When a Cl dopant on an O site in NZP-type SrZr$_{4}$P$_{6}$O$_{24}$ (at (0.06, 0.22, 0.4), Wyckoff 18f, defect E$_{form}$ minimized over allowed chemical potentials) is calculated with r2SCAN with HSE06 band edges, the formation energy in the +1 charge state with the Fermi level at the valence band maximum is -2.23 eV, the formation energy in the 0 charge state with the Fermi level at the valence band maximum is 2.61 eV and the formation energy in the -1 charge state with the Fermi level at the valence band maximum is 6.24 eV.

When a Mg dopant on an Y site in ScY$_{3}$O$_{6}$ (R$\bar{3}$, #148) (at the allowed chemical potentials that minimize its formation energy) is calculated with r2SCAN with HSE06 band edges (remark: further charges may be stable), the formation energy in the +1 charge state with the Fermi level at the valence band maximum is 1.59 eV, the formation energy in the 0 charge state with the Fermi level at the valence band maximum is 2.32 eV and the formation energy in the -1 charge state with the Fermi level at the valence band maximum is 3.58 eV.

When a H interstitial defect in ZrLu$_{2}$O$_{5}$ (Cmcm, #63) (at the allowed chemical potentials that minimize its formation energy) is calculated with r2SCAN with HSE06 band edges (remark: further charges may be stable), the formation energy in the +1 charge state with the Fermi level at the valence band maximum is -2.15 eV, the formation energy in the 0 charge state with the Fermi level at the valence band maximum is 2.58 eV and the formation energy in the -1 charge state with the Fermi level at the valence band maximum is 5.62 eV.

When a Mg dopant on an In site in AlInCu$_{2}$Se$_{4}$ (I$\bar{4}$, #82) (at the allowed chemical potentials that minimize its formation energy) is calculated with r2SCAN with HSE06 band edges, the formation energy in the 0 charge state with the Fermi level at the valence band maximum is 0.78 eV and the formation energy in the -1 charge state with the Fermi level at the valence band maximum is 0.86 eV.